Calculated properties

formula; system; method; remark; result
a-Al2O3 with an OH site density of 7.2 sites/nm²; reaction O-H* + SiCl4 → O-SiCl3* + HCl, 1.11 nm² slab cell, gas phase at 10 Pa; transition-state theory on ωB97M-V//r2SCAN+rVV10; "r2SCAN+rVV10 missed its lab check on sticking probabilities; a higher saddle may lie on the way; includes a surface proton's move; one patch of a glass that a learned potential made; other bonds change too; the slab has a lower form"; "log10 of the net rate per site in s⁻¹ at 150 °C, for this reaction in the absence of competing ones 4.3; log10 of the net rate per site in s⁻¹ at 250 °C, for this reaction in the absence of competing ones 4.2; log10 of the net rate per site in s⁻¹ at 350 °C, for this reaction in the absence of competing ones 4.2; log10 of the net rate per site in s⁻¹ at 450 °C, for this reaction in the absence of competing ones 3.9"
a-Si3N4 slab terminated by NH2 (4.3 nm⁻²) and NH (4.3 nm⁻²); "reaction [C2H4S2]H* + MoCl5 → [C2H4S2]MoCl4* + HCl at a full inhibitor layer of 1,2-ethanedithiol (bound by ethanedithiol + NH2* → C2H5S2* + NH3; 3.4 per nm²), 1.16 nm² slab cell, gas phase at 10 Pa"; transition-state theory on r2SCAN+rVV10; "not checked against measurements; its edge-sharing tetrahedra may be unusually reactive; one patch of a glass that a learned potential made; the reference layer relaxed to a lower form; the slab has a lower form; with estimated vibrations"; "log10 of the net rate per site in s⁻¹ at 250 °C, for this reaction in the absence of competing ones 2.3; log10 of the net rate per site in s⁻¹ at 400 °C, for this reaction in the absence of competing ones 1.7; log10 of the net rate per site in s⁻¹ at 550 °C, for this reaction in the absence of competing ones 1.3"
a-TiO2 with an OH site density of 4.1 sites/nm²; "reaction MoCl5 → MoCl4* + Cl* at a full inhibitor layer of aniline (bound by aniline + OH* → C6H6N* + H2O; 2.7 per nm²), 1.46 nm² slab cell, gas phase at 10 Pa"; transition-state theory on r2SCAN+rVV10; "not checked against measurements; its electronic state is in doubt; one patch of a glass that a learned potential made; the product can fall back, so it assumes a further step that takes 1 s; with estimated vibrations"; "log10 of the net rate per site in s⁻¹ at 250 °C, for this reaction in the absence of competing ones 3.8; log10 of the net rate per site in s⁻¹ at 400 °C, for this reaction in the absence of competing ones 0.4; log10 of the net rate per site in s⁻¹ at 550 °C, for this reaction in the absence of competing ones -2.2"
bare Mo(110); "reaction Ru(EtCp)2 → C14H17Ru* + H* (by C-H scission; Ru(EtCp)2 = bis(ethylcyclopentadienyl)ruthenium) at a full inhibitor layer of trimethoxy(propyl)silane (bound by Si(nPr)(OMe)3 → SiC5H13O2* + CH2O* + ½ H2; 2.0 per nm²), less one molecule per cell,, 1.54 nm² cell, gas at 10 Pa"; transition-state theory on r2SCAN+rVV10; "not checked against measurements; with estimated vibrations"; "log10 of the net rate per site in s⁻¹ at 150 °C, for this reaction in the absence of competing ones 4.2; log10 of the net rate per site in s⁻¹ at 250 °C, for this reaction in the absence of competing ones 4.1; log10 of the net rate per site in s⁻¹ at 350 °C, for this reaction in the absence of competing ones 4.1"
bare W(110); "reaction HfCp(NMe2)3 → Hf(C5H5)(NMe2)2* + NMe2* (HfCp(NMe2)3 = (cyclopentadienyl)tris(dimethylamido)hafnium) at a full inhibitor layer of pyrrole (bound by pyrrole → C4H4N* + ½ H2; 4.7 per nm²), 1.48 nm² cell, gas at 10 Pa"; transition-state theory on r2SCAN+rVV10; "not checked against measurements; a structure isn't fully relaxed; from a constrained structure, not a true saddle; the final products' energy is unknown; with estimated vibrations"; "log10 of the net rate per site in s⁻¹ at 150 °C, for this reaction in the absence of competing ones -59.9; log10 of the net rate per site in s⁻¹ at 250 °C, for this reaction in the absence of competing ones -49.8; log10 of the net rate per site in s⁻¹ at 350 °C, for this reaction in the absence of competing ones -43.0"
a-SiO2 with an OH site density of 4.1 sites/nm²; "reaction O-H* + MoO2Cl2 → O-MoO2Cl* + HCl at a full inhibitor layer of tris(dimethylamino)(methyl)silane (bound by SiMe(NMe2)3 + H* → SiC5H15N2* + C2H7N; 1.4 per nm²), 1.45 nm² slab cell, gas phase at 10 Pa"; transition-state theory on optB88-vdW//r2SCAN+rVV10; "not checked against measurements; one patch of a glass that a learned potential made; the slab has a lower form; with estimated vibrations"; "log10 of the net rate per site in s⁻¹ at 250 °C, for this reaction in the absence of competing ones -0.7; log10 of the net rate per site in s⁻¹ at 400 °C, for this reaction in the absence of competing ones -0.9; log10 of the net rate per site in s⁻¹ at 550 °C, for this reaction in the absence of competing ones -0.9"
bare Ru(0001) slab; "reaction [C5HF6O2]* + Hf(NMe2)4 → NMe2* + [C5HF6O2]Hf(NMe2)3* (Hf(NMe2)4 = tetrakis(dimethylamido)hafnium) at a full inhibitor layer of hexafluoroacetylacetone (enol) (bound by Hhfac → C5HO2F6* + ½ H2; 2.5 per nm²), 1.57 nm² slab cell, gas phase at 10 Pa"; transition-state theory on optB88-vdW//r2SCAN+rVV10; "not checked against measurements; from a constrained structure, not a true saddle; the final products' energy is unknown; with estimated vibrations"; "log10 of the net rate per site in s⁻¹ at 150 °C, for this reaction in the absence of competing ones -28.3; log10 of the net rate per site in s⁻¹ at 250 °C, for this reaction in the absence of competing ones -24.2; log10 of the net rate per site in s⁻¹ at 350 °C, for this reaction in the absence of competing ones -21.4"
pristine TiN(100); reaction pyrrole → NC4H4* + H* (by N-H scission, with the H going to the surface's N), 1.16 nm² slab cell, gas phase at 10 Pa; transition-state theory on optB88-vdW//r2SCAN+rVV10; "r2SCAN+rVV10 missed its lab check on sticking probabilities; the product can fall back, so it assumes a further step that takes 1 s"; "log10 of the net rate per site in s⁻¹ at 150 °C, for this reaction in the absence of competing ones -7.3; log10 of the net rate per site in s⁻¹ at 250 °C, for this reaction in the absence of competing ones -8.3; log10 of the net rate per site in s⁻¹ at 350 °C, for this reaction in the absence of competing ones -9.0; log10 of the net rate per site in s⁻¹ at 450 °C, for this reaction in the absence of competing ones -9.4"
a-HfO2 with an OH site density of 6.7 sites/nm²; "reaction O-H* + HfCp2Cl2 → O-Hf(C5H5)Cl2* + CpH (HfCp2Cl2 = dichlorobis(cyclopentadienyl)hafnium) at a full inhibitor layer of butanethiol (bound by BuSH + OH* → C4H9S* + H2O; 3.3 per nm²), 1.19 nm² slab cell, gas phase at 10 Pa"; transition-state theory on optB88-vdW//r2SCAN+rVV10; "not checked against measurements; a surface atom is drawn up, over an unknown barrier; from a constrained structure, not a true saddle; one patch of a glass that a learned potential made; with estimated vibrations"; "log10 of the net rate per site in s⁻¹ at 150 °C, for this reaction in the absence of competing ones -16.7; log10 of the net rate per site in s⁻¹ at 250 °C, for this reaction in the absence of competing ones -14.0; log10 of the net rate per site in s⁻¹ at 350 °C, for this reaction in the absence of competing ones -12.1"
OH-terminated a-WO3 (4.1 OH/nm²) as a model for tungsten native oxide; reaction O-H* + Hf(NEtMe)4 → O-Hf(NEtMe)3* + HNEtMe (Hf(NEtMe)4 = tetrakis(ethylmethylamido)hafnium), 1.46 nm² slab cell, gas phase at 10 Pa; transition-state theory on rev-vdW-DF2//r2SCAN+rVV10; "this method missed its lab check on sticking probabilities; an upper limit; no saddle was found; one patch of a glass that a learned potential made"; "log10 of the net rate per site in s⁻¹ at 150 °C, for this reaction in the absence of competing ones 4.1; log10 of the net rate per site in s⁻¹ at 250 °C, for this reaction in the absence of competing ones 4.1; log10 of the net rate per site in s⁻¹ at 350 °C, for this reaction in the absence of competing ones 4.0; log10 of the net rate per site in s⁻¹ at 450 °C, for this reaction in the absence of competing ones 4.0"
amorphous MoO3 with 4.1 OH/nm² (model of the native oxide on Mo); reaction Ru(C6H6)(chd) → Ru(C6H6)* + chd (Ru(C6H6)(chd) = (benzene)(1,3-cyclohexadiene)ruthenium), 1.46 nm² slab cell, gas phase at 10 Pa; transition-state theory on optB88-vdW//r2SCAN+rVV10; "r2SCAN+rVV10 missed its lab check on sticking probabilities; a lower path may exist; an upper limit; from a constrained structure, not a true saddle; one patch of a glass that a learned potential made; with estimated vibrations"; "log10 of the net rate per site in s⁻¹ at 150 °C, for this reaction in the absence of competing ones -6.5; log10 of the net rate per site in s⁻¹ at 250 °C, for this reaction in the absence of competing ones -2.9; log10 of the net rate per site in s⁻¹ at 350 °C, for this reaction in the absence of competing ones -0.7; log10 of the net rate per site in s⁻¹ at 450 °C, for this reaction in the absence of competing ones -0.6"
hydroxylated monoclinic ZrO2(-111), with 4.5 bridging OH per nm²; reaction HfCp2Cl2 → Hf(C5H5)2Cl* + Cl* (HfCp2Cl2 = dichlorobis(cyclopentadienyl)hafnium), 1.33 nm² cell, gas at 10 Pa; transition-state theory on r2SCAN+rVV10; "this method missed its lab check on sticking probabilities; includes a rearrangement of the surface; the product can fall back, so it assumes a further step that takes 1 s"; "log10 of the net rate per site in s⁻¹ at 150 °C, for this reaction in the absence of competing ones 3.6; log10 of the net rate per site in s⁻¹ at 250 °C, for this reaction in the absence of competing ones 2.8; log10 of the net rate per site in s⁻¹ at 350 °C, for this reaction in the absence of competing ones 0.4; log10 of the net rate per site in s⁻¹ at 450 °C, for this reaction in the absence of competing ones -1.7"
Si(100)-(2×1) surface with one NH2 and one H per dimer and all NH2 groups aligned on one side of the row; reaction Si-H* + SiMe3(NMe2) → Si-NMe2* + SiHMe3 (SiMe3(NMe2) = (dimethylamino)trimethylsilane), 1.18 nm² slab cell, gas phase at 10 Pa; transition-state theory on HSE06-D3(BJ)//r2SCAN+rVV10; "r2SCAN+rVV10 missed its lab check on sticking probabilities; a higher saddle may lie on the way; an unconfirmed saddle; from a constrained structure, not a true saddle; with estimated vibrations"; "log10 of the net rate per site in s⁻¹ at 150 °C, for this reaction in the absence of competing ones -14.6; log10 of the net rate per site in s⁻¹ at 250 °C, for this reaction in the absence of competing ones -12.6; log10 of the net rate per site in s⁻¹ at 350 °C, for this reaction in the absence of competing ones -11.1; log10 of the net rate per site in s⁻¹ at 450 °C, for this reaction in the absence of competing ones -10.1"
bare Cu(111) slab; "reaction Hf(NMe2)4 → C8H23HfN4* + H* (by C-H scission; Hf(NMe2)4 = tetrakis(dimethylamido)hafnium) at a full inhibitor layer of ethanol (bound by EtOH → C2H5O* + ½ H2; 4.7 per nm²), less one molecule per cell,, 1.48 nm² slab cell, gas phase at 10 Pa"; transition-state theory on optB88-vdW//r2SCAN+rVV10; "not checked against measurements; assumes that the H is carried off; from a constrained structure, not a true saddle; the inhibitors move aside, over an unknown barrier; with estimated vibrations"; "log10 of the net rate per site in s⁻¹ at 150 °C, for this reaction in the absence of competing ones -9.5; log10 of the net rate per site in s⁻¹ at 250 °C, for this reaction in the absence of competing ones -8.8; log10 of the net rate per site in s⁻¹ at 350 °C, for this reaction in the absence of competing ones -8.2"
Cu2O(100) with 5.6 bridging OH per 100 Å² (model for the native oxide on copper); reaction O-H* + hexyne → O-(hexyne·H)* (hexyne = 3-hexyne), 1.43 nm² slab cell, gas phase at 10 Pa; transition-state theory on HSE06-D3(BJ)//r2SCAN+rVV10; "r2SCAN+rVV10 missed its lab check on sticking probabilities; a lower path may exist"; "log10 of the net rate per site in s⁻¹ at 150 °C, for this reaction in the absence of competing ones -15.2; log10 of the net rate per site in s⁻¹ at 250 °C, for this reaction in the absence of competing ones -12.5; log10 of the net rate per site in s⁻¹ at 350 °C, for this reaction in the absence of competing ones -10.7; log10 of the net rate per site in s⁻¹ at 450 °C, for this reaction in the absence of competing ones -9.4"
AlN(0001) with 0.75 ML NH2 + 0.25 ML NH3 on the surface Al atoms; reaction MoO2Br2 → MoO2Br2* (in which the surface's N-H bond parts), 1.00 nm² slab cell, gas phase at 10 Pa; transition-state theory on optB88-vdW//r2SCAN+rVV10; "r2SCAN+rVV10 missed its lab check on sticking probabilities; includes a surface proton's move; the polar slab has an unscreened field; the product can fall back, so it assumes a further step that takes 1 s; with estimated vibrations"; "log10 of the net rate per site in s⁻¹ at 150 °C, for this reaction in the absence of competing ones -6.4; log10 of the net rate per site in s⁻¹ at 250 °C, for this reaction in the absence of competing ones -8.0; log10 of the net rate per site in s⁻¹ at 350 °C, for this reaction in the absence of competing ones -9.0; log10 of the net rate per site in s⁻¹ at 450 °C, for this reaction in the absence of competing ones -9.7"